First-principles data

| crystal | space group | functional | mean distance from the Nb site to its 5 nearest neighbours [Å] |
|---|---|---|---|
| MgNb<sub>2</sub>O<sub>6</sub> (magnesium niobate) | C2/m | PBEsol | 1.957 |